DFT results

Formula	Symmetry	System	Functional	Remark	Result
the reaction Al(CH3CH(CH3)O)(N(CH3)2)2* → Al(CH3CH(CH3)O)(N(CH3)2)* + N(CH3)2* on Al-terminated γ-TiAl(110)	-	-	harmonic transition-state theory on optB88-vdW//rev-vdW-DF2	the same calculation in rev-vdW-DF2 missed its lab check on barriers	log10 of the rate constant of the forward reaction in s⁻¹ at 200 °C 7.3; log10 of the rate constant of the forward reaction in s⁻¹ at 300 °C 8.5; log10 of the rate constant of the forward reaction in s⁻¹ at 400 °C 9.3; common logarithm of the rate constant of the back reaction in s⁻¹ per site, at 300 °C and unit coverages 8.6; log10 of the reaction probability per gas-surface collision at 300 °C 0.0
amorphous MoO3, OH coverage 4.1 nm⁻² (native MoOx model)	-	reaction O-H* + Hf(MeCp)2Me(OMe) → O-Hf(MeCp)2(OMe)* + CH4 (Hf(MeCp)2Me(OMe) = methoxo(methyl)bis(methylcyclopentadienyl)hafnium), 1.46 nm² surface unit cell, gas-phase pressure of 10 Pa	transition-state theory on rev-vdW-DF2//r2SCAN+rVV10	this method missed its lab check on sticking probabilities; a lower, reacted state exists; an electron probably moves on adsorption; an upper limit; from a constrained structure, not a true saddle; one patch of a glass that a learned potential made; with estimated vibrations	log10 of the net turnover frequency in s⁻¹ at 150 °C, neglecting competing reactions -2.4; log10 of the net turnover frequency in s⁻¹ at 250 °C, neglecting competing reactions -2.8; log10 of the net turnover frequency in s⁻¹ at 350 °C, neglecting competing reactions -3.0; log10 of the net turnover frequency in s⁻¹ at 450 °C, neglecting competing reactions -3.1
Ru(0001)-(2×2) with 0.25 ML of O in hcp sites	-	C atom (bonded to H, 2 C and Co; one of 9 alike) of intact adsorbed CoCp2, surface concentration Γ = 0.99 nm⁻²	RPBE ΔSCF on r2SCAN+rVV10 geometries	not checked against measurements; the hole is probably overscreened in this small cell	C 1s chemical shift from carbon bonded to 4 H in the free CH4 molecule, vacuum-referenced by adding the adsorbate-free surface's work function -0.53 eV
interstitial fluorine in amorphous indium gallium zinc oxide (In:Ga:Zn = 2:1:2)	-	site occupied as fluoride at defect charge -1, F lying 1.91 and 2.21 Å from two Zn cations and 2.40 Å from one In, electron chemical potential at the CBM, ½F2 reference state	HSE06 (relaxed in HSE06)	a learned potential made the glass; not checked against measurements; one site in one model	E_f (q = -1) -3.12 eV
(10-10) LaCl3	-	reaction La(NH3)2* + 3 Cl* → La vacancy + LaCl3(NH3)2(g) at a top La atom (originally bonded to 8 Cl), surface unit cell of 1.96 nm²	HSE06-D3(BJ)//r2SCAN+rVV10	not checked against measurements; a state may be metastable	energy to desorb the etch product 4.58 eV
pristine bixbyite In2O3(111) surface	-	reaction In* + 2 Zn(CH3)2(g) → [2 Zn in In's place, with 1 CH3 adsorbed]* + In(CH3)3(g) at a top In atom (originally bonded to 5 O), surface unit cell of 1.78 nm²	ωB97M-V//r2SCAN+rVV10	not checked against measurements; a state may be metastable	reaction energy of the conversion -0.42 eV
monoclinic hafnium dioxide	-	titanium on the hafnium site (Ti_Hf), charge -2, spin 1, about C1 symmetry, nucleus: O with 3 Hf at 2.09 to 2.18 Å and 1 Ti at 2.29 Å, 2.29 Å from the atom with the most spin	PBEsol on HSE06 geometries	-	isotropic hyperfine interaction with the oxygen-17 nucleus 2.02 MHz; ¹⁷O axial hyperfine parameter b with A∥ = a + 2b 0.61 MHz; e²qQ/h for ¹⁷O -0.83 MHz; Voronoi spin population of the atom 0.030 electrons
B19 MoIr	-	-	DFT-HSE06	not checked against measurements	SF, summed over both spins 43.9 Å⁻²; average Fermi velocity 7.84 ×10⁵ m/s; density of states at the Fermi level 0.545 states/(eV atom)
Mo	Im-3m	step along [1-11] on the (110) surface, unreconstructed, one layer high	LDA on rescaled PBEsol geometries	the same calculation in r2SCAN+rVV10 missed its lab check	step formation energy β per unit length extrapolated to infinite terrace width from 6.4–14.0 Å wide terraces 167.6 meV/Å
amorphous Ti42Si8N50	-	without spin	DFT-r2SCAN	a learned potential made the glass	mean Bader charge of N -1.82 e; mean Bader charge of Si 1.97 e; mean Bader charge of Ti 1.79 e
Σ3 asymmetric [1-10] tilt GB with boundary planes (441) and (225) in CsCl-type IrAl	-	-	DFT-r2SCAN	not checked against measurements	work of separation 3.40 J m-2
hydroxylated m-ZrO2(-111) slab carrying 4.5 bridging OH per nm²	-	reaction C4H12NOSi* + H* → C4H13NOSi at a full inhibitor layer of bis(dimethylamino)dimethylsilane (bound by SiMe2(NMe2)2 + H* → SiC4H12N* + C2H7N; 2.3 per nm²), 1.33 nm² surface unit cell	r2SCAN+rVV10	-	dTS(H–O) of the bond formed in the reaction 1.08 Å; O–H separation at the saddle point for the bond that breaks 1.50 Å; N–Zr separation at the saddle point for the bond that breaks 2.89 Å; O–Zr separation at the saddle point for the bond that breaks 2.27 Å; TS imaginary frequency (lower bound) 160 cm⁻¹; zero-point energy change from the reactant state to the transition state -0.09 eV
Al1 Ca1 Pd1	Pbcm	crystal structure from r2SCAN, cell edges c, a, b in order of increasing length	HSE06 + Boltzmann transport with a constant mean free path	not checked against measurements	transverse orbital magnetoresistance Δρ/ρ at Bλ = 100 T nm (averaged over three axes) 1.8 %; transverse orbital magnetoresistance Δρ/ρ at Bλ = 1000 T nm (averaged over three axes) 51 %; longitudinal orbital MR (three-axis average, field × mean free path = 100 T nm) 0.55 %; longitudinal orbital MR (three-axis average, field × mean free path = 1000 T nm) 11 %
bare W(110)	-	O atom (in OH; bonded to H, and to 2 W of the surface) of reacted MeSO3H (split into CH3O2S (on W) and OH (on W)), coverage 0.88 per nm²	r2SCAN ΔSCF on r2SCAN+rVV10 geometries	its lab check passed, but had no case like this; other products may be lower	O 1s binding energy (referenced to the Fermi level, calibrated to one measured line) 531.52 eV
CCHCHCHCHC(a) → CHCHCHC(a) + CHC(a) at the Si-terminated Mo3Si(110) surface	-	-	harmonic transition-state theory on rev-vdW-DF2	this method missed its lab check on barriers	log10 of the rate constant of the forward reaction in s⁻¹ at 200 °C -0.6; log10 of the rate constant of the forward reaction in s⁻¹ at 300 °C 2.0; log10 of the rate constant of the forward reaction in s⁻¹ at 400 °C 3.9; common logarithm of the rate constant of the back reaction in s⁻¹ per site, at 300 °C and unit coverages 3.2
AlCpCl2 adsorbed on Al/Co-terminated CoAl(110)	-	-	optB88-vdW//rev-vdW-DF2	the same calculation in rev-vdW-DF2 missed its lab check	adsorption energy (negative values indicate binding) -3.00 eV; formation energy ΔEf with respect to solid aluminum and gaseous CH4, HCl and H2 0.42 eV
a-SiO2 (4.1 OH/nm²)	-	(1,3-cyclohexadiene)(p-cymene)ruthenium adsorbed, 1.45 nm² surface unit cell, gas-phase pressure of 10 Pa	transition-state theory on r2SCAN+rVV10	not checked against measurements; one patch of a glass that a learned potential made; the slab has a lower form	log10 θeq of the intact molecule at 250 °C, neglecting reactions -3.9
wurtzite AlN	-	(0001) film at 0% biaxial strain, uniform polarization reversal through the layered hexagonal structure	DFT (LDA)	the same calculation in r2SCAN+rVV10 missed its lab check; real films switch at far lower fields	intrinsic Ec from the steepest slope of the path (forward) 38.0 MV/cm; intrinsic Ec from the steepest slope of the path (backward) 38.2 MV/cm
O-terminated TiN(111) (1 ML of O on the sites of the next N layer, with H on one third of the O atoms)	-	C atom (bonded to H, O and C, and to Ti of the surface) of intact adsorbed benzaldehyde, surface concentration Γ = 1.08 nm⁻²	r2SCAN+rVV10	an idealized termination; a bond of the surface opens	interatomic distance between bonded C and H atoms 1.09 Å; interatomic distance between bonded C and O atoms 1.38 Å; C–C bond length 1.46 Å; C–Ti bond length to the surface 2.06 Å; vertical distance above the highest heavy atom of the adsorbate-free surface 2.7 Å
Pca2₁ ZrO2 with Al on 12.5% and Ta on 12.5% of the cation sites	-	relaxed lattice parameters and positions (zero stress), one Zr24Al4Ta4O64 SQS, no configurational averaging	DFT-r2SCAN	not checked against measurements; uncertain, as one strain is very soft	Hill-averaged bulk modulus 136 GPa; Hill-averaged shear modulus 70 GPa
ZnInGaO4	R3m	Er on In's site, ordered model, neutral, 1e20 defects/cm³	HSE06 (partly with r2SCAN force constants) + T-matrix and Boltzmann transport	the same calculation in r2SCAN missed its lab check; the real, disordered material conducts heat much less well	mean phonon-defect scattering rate τ⁻¹ at a frequency of 0.5 THz 0.0045 ns⁻¹; mean phonon-defect scattering rate τ⁻¹ at a frequency of 1 THz 0.081 ns⁻¹; mean phonon-defect scattering rate τ⁻¹ at a frequency of 1.5 THz 0.93 ns⁻¹; mean phonon-defect scattering rate τ⁻¹ at a frequency of 2 THz 41 ns⁻¹; mean phonon-defect scattering rate τ⁻¹ at a frequency of 3 THz 21 ns⁻¹; mean phonon-defect scattering rate τ⁻¹ at a frequency of 4 THz 38 ns⁻¹
adsorbed Ni(PF3)4 on NiSi(111) (mixed Ni/Si termination, 2.6 Si/nm² preadsorbed)	-	1.54 nm² surface supercell	optB88-vdW//rev-vdW-DF2	the same calculation in rev-vdW-DF2 missed its lab check on clean surfaces	adsorption energy (negative values indicate binding) -0.75 eV; shift in adsorption energy vs. the clean surface (positive if weaker) -0.01 eV
delta-Pd2Al3	P-3m1	r2SCAN structure	LAK + Boltzmann transport with a constant mean free path	the same calculation in r2SCAN missed its lab check	single-band carrier concentration at 295 K from the absolute value of the mean RH 2.43 ×10²² cm⁻³; Hall mobility per nanometre of carrier mean free path (T = 295 K) 1.73 cm² V⁻¹ s⁻¹
gas-phase reaction Zr(OMe)3(OSiMe3) → Zr(OMe)3 + OSiMe3	-	-	ωB97M(2)//PBE0-D3(BJ)	not checked against measurements	BDE_298 549.9 kJ/mol
otherwise H-passivated Si(001)-2×1 surface	-	reaction SiH2Cl2(g) → SiHCl2* + H* (dissociative adsorption; SiHCl2 goes to the Ge atom and H to the Si atom) at the two atoms of one dimer (bare Si and bare Ge), surface cell area 2.36 nm²	transition-state theory on HSE06-D3(BJ)//r2SCAN+rVV10	r2SCAN+rVV10 missed its lab check on barriers	log₁₀ of the first-order rate constant for reaction from the adsorbed state, in s⁻¹, at 800 °C 11.2; log₁₀ of the first-order rate constant for reaction from the adsorbed state, in s⁻¹, at 1000 °C 11.3
a-InGaZnO (In:Ga:Zn = 1:4:1)	-	Ga atom (bonded to 4 O; 3.97 Å from the defect) at interstitial H (charge +1; as a hydroxyl; nearest metals Ga at 2.5 Å, Ga at 2.5 Å, Ga at 2.7 Å, Ga at 2.7 Å and Ga at 2.8 Å)	DFT-r2SCAN	such values missed their lab check; a learned potential made the glass	⁷¹Ga quadrupole coupling constant (C_Q) 14.7 MHz; quadrupole asymmetry parameter η 0.52
adsorbed AlCl2F on Al-terminated Al3Ta(110)	-	-	RPBE//rev-vdW-DF2	the same calculation in rev-vdW-DF2 missed its lab check on binding energies	G_ads (harmonic), 10 Pa, 200 °C -0.30 eV; G_ads (harmonic), 10 Pa, 300 °C -0.03 eV; G_ads (harmonic), 10 Pa, 400 °C 0.23 eV
O vacancy with extra NH, near the a-HfO2/a-In2O3 interface	-	z = 2.4 Å into amorphous In2O3, with z = 0 at interface 1	DFT-r2SCAN	one site in one model; a lower structure may be missing; the passivant doesn't stay bonded at the defect; includes a wider rearrangement of the stack; its depth differs with its charge; not checked against measurements	energy released on binding a free NH radical (positive if bound), charge +2 throughout 1.70 eV
reactant complex of the gas-phase protolysis Ir(acac)(cod) + N2H4 → Ir(NH2NH)(cod) + Hacac	-	singlet; Hacac: acetylacetone (enol), acac: acetylacetonate, cod: 1,5-cyclooctadiene	ωB97M-V//ωB97X-D3(BJ)	not checked against measurements	H − H(separated reactants) at 298 K -20.8 kJ/mol
α-PbO2-type TiO2 co-doped with 2 Ta on Ti sites and 2 N on O sites in 8 formula units	-	fully optimized lattice, most stable atomic arrangement found	DFT (LDA)	the same calculation in r2SCAN+rVV10 missed its lab check; these methods wrongly put other TiO2 phases below rutile; the α-PbO2-type cell's phonons weren't tested	energy with the rutile phase taken as zero -35.8 meV per formula unit
rhombohedral lithium metaniobate	R3c	sodium on the niobium site (Na_Nb)	G₀W₀@r2SCAN + r2SCAN relaxation energies	the host's gap is unsure; the carriers probably lie mostly on the host's atoms; not converged with the cell's size; not checked against measurements	(0/+) CTL above the VBM 1.51 eV
Al/Sc-terminated Al3Sc(111) with adsorbed Al(CH3)2Br	-	-	rev-vdW-DF2	this method missed its lab check on binding energies; some starts fell apart, so it may be short-lived	G_ads (harmonic), 10 Pa, 200 °C -0.13 eV; G_ads (harmonic), 10 Pa, 300 °C 0.14 eV; G_ads (harmonic), 10 Pa, 400 °C 0.41 eV